Computed values

At the hybrid DFT (HSE06) level, O incorporated on the Sb sublattice in InGa2Sb3 (Cc) (site 4a at 0.37 0.41 0.11) shows a (+1/-1) CTL above the VBM of 0.36 eV and a (+1/-1) CTL below the CBM of 0.28 eV. At the r²SCAN with HSE06 band edges level, La incorporated on the Hg sublattice in MgHgZn2S4 (I-42m) (remark: further charges may be stable) shows a (+1/-1) CTL above the VBM of 2.60 eV and a (+1/-1) CTL below the CBM of 0.08 eV. According to hybrid DFT (HSE06), H at an interstitial site in BaGe2As2 (P42mc) has a (+1/-1) CTL above the VBM of 0.53 eV and a (+1/-1) CTL below the CBM of 0.17 eV. At the r²SCAN with HSE06 band edges level, Nb on Mo's site in Sc2Mo3O12 (Pbcn) (site 8d at 0.14 0.4 0.38) (remark: further charges may be stable) shows a (+2/-1) CTL above the VBM of 1.38 eV and a (+2/-1) CTL below the CBM of 3.76 eV. At the hybrid DFT (HSE06) level, Cd incorporated on the Cs sublattice in Cs2SO4 (cesium sulfate) (Pnma) (site 4c at 0.33 0.25 0.91) shows a (+1/-1) CTL above the VBM of 3.40 eV and a (+1/-1) CTL below the CBM of 3.62 eV. According to hybrid DFT (HSE06), Se incorporated on the Cl sublattice in antiperovskite Na3OCl (remark: further charges may be stable) has a (0/-1) CTL above the VBM of 0.68 eV and a (0/-1) CTL below the CBM of 2.91 eV. At the hybrid DFT (HSE06) level, As on S's site in BPS4 (I222) shows a (+1/0) CTL above the VBM of 0.89 eV, a (+1/0) CTL below the CBM of 2.19 eV, a (0/-1) CTL above the VBM of 2.19 eV and a (0/-1) CTL below the CBM of 0.89 eV. At the r²SCAN with HSE06 band edges level, Al incorporated on the Zr sublattice in Zr3SiO8 (I-42m) (site 4d at 0 0.5 0.25) shows a (0/-1) CTL above the VBM of 0.89 eV and a (0/-1) CTL below the CBM of 4.76 eV. According to r²SCAN+rVV10 with HSE06 band edges, P on S's site in Sb2AsS2 (C2/m) (site 4i at 0.2 0 0.74) has a (0/-1) CTL above the VBM of 0.00 eV and a (0/-1) CTL below the CBM of 0.64 eV. According to r²SCAN+rVV10 with HSE06 band edges, N on Se's site in SnSiSe3 (P21/c) (site 4e at 0.51 0.72 0.81) (remark: further charges may be stable) has a (0/-1) CTL above the VBM of 0.33 eV and a (0/-1) CTL below the CBM of 1.89 eV. At the DD-RSH-CAM level, antisite W on the In sublattice in CuInW2O8 (C2/c) shows a (+3/+2) CTL above the VBM of 0.47 eV, a (+3/+2) CTL below the CBM of 2.05 eV, a (+2/+1) CTL above the VBM of 0.98 eV, a (+2/+1) CTL below the CBM of 1.53 eV, a (+1/0) CTL above the VBM of 1.47 eV and a (+1/0) CTL below the CBM of 1.04 eV. At the hybrid DFT (HSE06) level, H at an interstitial site in Nb9O21(PO4) (I-4) (remark: further charges may be stable; By its imaginary polar vibration the perfect crystal would distort at 0 K, and these numbers are for the undistorted form) shows a (+1/0) CTL above the VBM of 3.69 eV and a (+1/0) CTL below the CBM of 0.00 eV. At the hybrid DFT (HSE06) level, a N vacancy in Mg4TiN4 (P-1) (site 2i at 0.34 0.32 0.53) shows a (+3/+2) CTL above the VBM of 0.38 eV, a (+3/+2) CTL below the CBM of 2.40 eV, a (+2/+1) CTL above the VBM of 1.17 eV, a (+2/+1) CTL below the CBM of 1.62 eV, a (+1/0) CTL above the VBM of 2.61 eV and a (+1/0) CTL below the CBM of 0.18 eV. At the r²SCAN with HSE06 band edges level, a Ba vacancy in BaZrO3 (barium zirconate) (I4/mcm) shows a (+2/+1) CTL above the VBM of 0.32 eV and a (+2/+1) CTL below the CBM of 4.38 eV. According to DD-RSH-CAM, Sr vacancy in Sr3Ga3SbSi2O14 (P321) has a (-1/-2) CTL above the VBM of 2.88 eV and a (-1/-2) CTL below the CBM of 4.72 eV. According to hybrid DFT (HSE06), F incorporated on the S sublattice in Sr2Bi2O2S3 (C2/m) (site 4i at 0.37 0 0.29) has a (+1/-1) CTL above the VBM of 1.43 eV and a (+1/-1) CTL below the CBM of 0.65 eV.